First-principles data

With r²SCAN+rVV10, we obtain for the band of the twist of SiH2 bonded to Cl and Si (one mode per cell) at the reacting site after the step SiH2Cl2(g) → SiH2Cl* + Cl* (at the two atoms of one dimer (bare Si and bare Si)) on otherwise H-covered Si(001)-2×1 (2.4 nm² cell) (remark: not checked against measurements; this method's intensities are noisy on Si and Ge, and weak ones by twofold or more; the product may have lower forms) an infrared band strength per cell for out-of-plane polarisation of 0.0 km/mol.
Calculations on Al(CH$_2$CHCH$_2$)(C$_2$H$_5$)$_2$ adsorbed on the Al/Rh termination of RhAl(110) with rev-vdW-DF2 yield a smallest bond length between Al of the adsorbate and Rh of the surface of 2.56 Å, a minimum Al(ads)-Al(surf) bond distance of 2.63 Å, a smallest bond length between C of the adsorbate and Rh of the surface of 2.22 Å, a smallest bond length between C of the adsorbate and Al of the surface of 2.47 Å, a maximum Al–C bond distance in the adsorbate of 2.29 Å and a d$_{max}$(C-C) within the adsorbate of 1.54 Å.
Calculations on the initial uptake of tricarbonyl(trimethylenemethane)ruthenium after the inhibitor iodoethane (100 Pa; a full layer wherever it stays) on bare Ru(0001) surface versus a methylated amorphous SiO$_2$ surface used to model SiOCH, with 2.8 Si-CH$_3$ and 1.4 OH per nm² (precursor at 10 Pa) with transition-state theory on rev-vdW-DF2//r²SCAN+rVV10 (no better than guessing on published processes) (remark: this method missed its lab check on sticking probabilities; first steps on ideal surfaces, not a film's selectivity; one patch of a glass that a learned potential made; the limits are for a further step that takes 1 s or no time; the slab may have a lower form; this approach missed its lab check on selectivity; uptake on Ru(0001) is rough; uptake on SiOCH may be too low) yield a minimum log10 ratio of the uptake rate on Ru(0001) to that on SiOCH at 250 °C of -2.1, a minimum log10 ratio of the uptake rate on Ru(0001) to that on SiOCH at 350 °C of -1.9, an upper limit of log10 of the uptake rate on Ru(0001) over that on SiOCH at 250 °C of 0.3 and an upper limit of log10 of the uptake rate on Ru(0001) over that on SiOCH at 350 °C of 2.2.
With r²SCAN with half a core hole, we obtain for an O atom (neighbours In at 2.08 Å (which has 5 O), In at 2.14 Å (6 O), In at 2.25 Å (6 O)) in amorphous multicomponent oxide with In, Ga and Zn cations in a mole ratio of 10:1:1 (defect-free, quenched sample 4, 1 eV broadening, energy scale calibrated to ZnO's measured peak) (remark: not checked against measurements; a learned potential made the glass) an oxygen K-edge photoabsorption cross section at peak 1 of 3 of 1.16 Mb, an O K-edge XAS peak cross-section (peak 2 of 3) of 0.83 Mb and an O K-edge XANES intensity at the top of peak 3 of 3 (as a cross section) of 0.75 Mb.
With ωB97M-V//ωB97X-D3(BJ), we obtain for gaseous Zr(NEtMe)2 (name: bis(ethylmethylamido)zirconium) (remark: a ground state's spin is unsure; spin-contaminated) an E(cation//rearranged cation) − E(cation//neutral) of -0.51 eV and a negative-ion energy change on relaxing from the neutral's geometry of -0.10 eV.
With HSE06, we obtain for Sc-doped tetragonal (P42/nmc) ZrO$_2$ with Sc on 18.8% of cation sites and compensating vacancies on 4.69% of O sites (stress-free, one quasi-random Zr26Sc6O61 cell) (remark: not checked against measurements) a calculated band gap (counting any defect levels) of 5.6 eV.
Calculations on As on N's site next to interstitial F in wurtzite GaN [P63mc] (charge -1, atom: As with 4 Ga at 2.24 to 2.26 Å, part of the defect) with r²SCAN ΔSCF (remark: such values missed their lab check) yield an As 3d core-level binding energy shift relative to substitutional As on the Ga site in charge state +2 of -5.39 eV, an initial-state contribution to the As 3d core-level shift relative to substitutional As on the Ga site in charge state +2 of -5.45 eV and a final-state screening term in ΔE$_B$(As 3d) relative to As_Ga(q = +2) of 0.06 eV.
With transition-state theory on optB88-vdW//r²SCAN+rVV10, we obtain for the reaction HfCl4 → HfCl3* + Cl* at a full inhibitor layer of iodoethane (bound by EtI → C2H4* + I* + ½ H2; 2.5 per nm²) on clean Ru(0001) (1.57 nm² cell, gas at 10 Pa) (remark: not checked against measurements; an unconfirmed saddle; the inhibitors move aside, over an unknown barrier; with estimated vibrations) an Arrhenius activation energy of the surface reaction starting from the adsorbed state at 250 °C of 0.89 eV, a lg(k/s⁻¹) for the reaction starting from the adsorbed state, 250 °C of 4.6, a log10 of the rate constant of the reverse reaction in s⁻¹ at 250 °C of 3.6 and a log₁₀ of the forward reaction rate per surface site (s⁻¹) at 250 °C, back reaction ignored of -5.4.